Calculated properties

| Compound | Symmetry | Case | Method | Remark | Result |
|---|---|---|---|---|---|
| rock salt Zn0.67Mg0.33O with Se on 8.33% of the anion sites | - | fully relaxed Zn32Mg16O44Se4 supercell, one special quasi-random structure | DFT-PBEsol | not checked against measurements | unit-cell dimension a 4.381 angstrom |
| amorphous indium zinc oxide with an atomic In:Zn ratio of 1:2 | - | In atom (bonded to 5 O; 2.90 Å from the defect) at an O vacancy with one H 2.9 Å away (charge -1; as H on metal; the missing O was bonded to 1 In and 3 Zn; the metals nearest to the vacant site are Zn at 1.5 Å, Zn at 1.6 Å, Zn at 1.9 Å, In at 2.7 Å and In at 2.9 Å) | LAK on r2SCAN geometries | such values missed their lab check, which had only other elements; a learned potential made the glass; metals trap two of the electrons, and in HSE06 such forms are almost never as stable as charge +1 | ¹¹⁵In NQCC (C_Q) 177 MHz |
| gaseous Ga(allyl)3 | - | name: tris(allyl)gallium | binary-encounter-Bethe (BEB) theory on G0W0 levels//ωB97X-D3(BJ) | this method missed its lab check | maximum total EI cross section 27.7 Å² |
| beta-gallium oxide | - | Hf_Ga–Li_Ga pair, charge -1, on the Ga site with 6 O at 1.94 to 2.07 Å, atom: Li with 6 O at 1.96 to 2.36 Å, part of the defect | PBEsol ΔSCF on r2SCAN geometries | such values missed their lab check, which had only other elements | Li 1s core-level binding energy shift relative to substitutional Li on the Ga site in charge state -2 0.55 eV |
| Zr-O bond-breaking reaction in wet etching of Zr silicate by aqueous HCl (cluster model Zr(OH)3-OSi(OH)3) | - | 3 additional explicit water molecules, 1 M preassociated etchant, incoming ligand binds to the metal first | LC-ωPBE-D3(BJ)/SMD//B3LYP-D4 | this method missed its lab check; includes the metal's uptake of water; the metal may hold too few waters; forms with a further bridge, which can be much lower, were left out | relative Gibbs energy of TS2 (2 H transfers, 25 °C, separated reactants = 0) -34.3 kJ mol⁻¹ |
| bare monoclinic HfO2(001) | - | surface Hf atom (bonded to 6 O, and to C of the adsorbate; 1.2 Å below the adsorbate-free surface's top heavy atom) beside intact adsorbed CO, coverage 0.95 per nm² | PBEsol ΔSCF on r2SCAN+rVV10 geometries | its lab check passed, but had no case like this; the surface is metastable, as it has a lower form; a bond of the surface opens; less sure for a transition metal in a compound | Hf 4f7/2 CLS relative to the substrate component -0.23 eV |
| zinc-blende InP | F-43m | Pt on In's site, net spin 2 μB at charge +1 and 3 μB at charge 0 | HISS | the spin is unsure | configuration-coordinate difference ΔQ between the q = +1 and q = 0 equilibrium geometries 2.21 amu^½ Å; max. atomic displacement, +1/0 0.11 angstrom |
| Y_i in a-SiOCN:H (11% H) | - | in the 0 charge state, mean over the most stable site of each cell | HSE06 on r2SCAN geometries | not checked against measurements; the glass is a bond-switching model; charge or spin leaves the guest in some cells | formation energy with μ_Y set to the energy of an isolated Y atom -4.06 eV |
| GaN (gallium nitride) | - | As_N–Be_Ga pair, q = 0, S = 1/2, approximate Cs symmetry | PBEsol on HSE06 geometries | - | total arsenic spin population 0.38 electrons; total beryllium spin population 0.07 electrons; total gallium spin population 0.09 electrons; total nitrogen spin population 0.46 electrons |
| Q³ α-cristobalite SiO2(101) surface (4.9 SiOH nm⁻²) | - | band of the O-H stretch of weakly hydrogen-bonded OH bonded to Si (the lower in wavenumber of 2 such; one mode per cell) at the reacting site before the step O-H* + GaMe3 → O-GaMe2* + CH4, cell covering 1.6 square nanometres | r2SCAN+rVV10 | such values missed their lab check in r2SCAN+rVV10 | harmonic vibrational frequency 3697 1/cm; harmonic frequency ω of the deuterated analog (D for H) 2693 1/cm |
| rhombohedral lanthanum aluminate | #167 | Ni_Al center, total spin moment of 1 μB in the 0 charge state and 2 μB in the -1 charge state | DFT-r2SCAN | such barriers missed their lab check, and real ones can be far lower | classical thermal barrier for electron capture from the 1D configuration-coordinate model, starting charge state 0 0.79 eV; E_b (Marcus), electron capture, q = 0 1.02 eV; Marcus activation energy for hole capture by the defect in charge state -1 0.01 eV |
| gaseous Mo(CO)5(thf) | - | name: pentacarbonyl(tetrahydrofuran)molybdenum | ωB97M-V without VV10//ωB97X-D3(BJ) | - | molecular dipole moment 7.25 D |
| rutile tin dioxide | #136 | Zn_Sn center, charge +1, spin 3/2, about Cs symmetry, nucleus: Zn with 3 O at 1.94 to 1.95 Å, part of the defect, 2.36 Å from the atom with the most spin | PBEsol on HSE06 geometries | a lower, rearranged state exists; not a gapped ground state in this method | C_Q(⁶⁷Zn) 18.1 MHz; Voronoi atomic spin population ρ 0.055 electrons |
| NbSi2 (niobium disilicide) | #180 | C40 structure, uniaxial tension along [0001], all other stress components relaxed | DFT-r2SCAN | this method missed its lab check; in r2SCAN an instability sets in before the peak | theoretical tensile strength, taken at the first true-stress peak 36.8 GPa; normalised ideal strength σ_id/E 0.087 |
| V_O near the interface of orthorhombic HfO2 with its (100) face on amorphous SiO2 | - | 3.0 Å into the orthorhombic HfO2 from interface 1, total charge 0, reaction: among the atoms of the O vacancy + H2, a step that breaks Hf-H and forms Hf-H and Hf-H | HISS | one path at one site in one model; a more direct path may be much lower; the start was held apart, and is no minimum; a doubtful saddle; no saddle lies above both ends; not checked against measurements | forward activation energy 0.00 eV |
| GaAs (gallium arsenide) | - | Fe_i center, spin-polarized, total moment 4 μB at charge state +2 and 3 μB at charge state +1, not the lowest-energy structure but a metastable one at charge state +2 | DFT-HSE06 | such energies were too low in their lab check | vertical transition energy for radiative electron capture, initial charge state +2 1.21 eV; vertical photoionisation energy for hole release from charge state +2 0.14 eV |